Computed values

PET-OMat-S (machine-learned potential) gives Na2CaBr4 in C2/m a ΘD (elastic) of 146.2 K.
PET-OMat-S (machine-learned potential) predicts that hexagonal Ta₂PtAl₃ in P6₃/mmc has a volume per atom of 16 A^3/atom.
HSE06 hybrid DFT predicts that monoclinic Al₆AsSb₅(1 0 0) in C2 (6.4 Å thin film) has a computed energy gap of 0.7 eV.
DFT-LDA gives C(As) (site 1 of 2) in triclinic CaAsSe₃ in P1 (on 1 of 6 sublattice sites) (remark: doubtful: it includes the strain energy of another functional's geometry) an energy of substitution of 3.4 eV.
HSE06 hybrid DFT predicts that monoclinic CsRbO₂Cl in Cm has a computed energy gap of 0.0 eV.
BEEF-vdW gives Al(La)⁰ (next to 4 Ag, 1 Al and 9 La) in tetragonal La₄AgAl in P4/mmm (24-atom supercell, elemental reference states) (remark: doubtful: it includes the strain energy of another functional's geometry) a formation energy of 0.0 eV.
r²SCAN+rVV10 gives Re substituting for Ga in TlSe-type InGaTe2 in I4/mcm (1 in 8) an energy of substitution of 3.7 eV.
r2SCAN meta-GGA predicts that tetragonal Ti₅Zn₂Al(1 0 0) in I4/mmm (4.0 Å thin film) has a density of states within about 0.2 eV of the Fermi energy of 1.107 states/eV per atom.
DFT (PBEsol) predicts that orthorhombic MgPt₄Ni₂Pd₂ in Imm2 has a mean separation ⟨d⟩ between nickel and its 12 closest neighbors of 2.691 angstrom.
PET-OMat-S+D3(BJ) (machine-learned potential) gives the (010) surface of MgCd2STe2 in Imm2 (13.2 Å film) a surface energy γ of 0.4 J m⁻².
PBEsol+D3(BJ) predicts that tetragonal Ba₄SrAu₂O₈ in I4/mmm has a hole eff. mass (directional harmonic avg.) of 1.629 m₀.
HSE06 hybrid DFT gives monoclinic CsRbH₂Br₃Cl in C2 a volume per atom of 33 A^3/atom.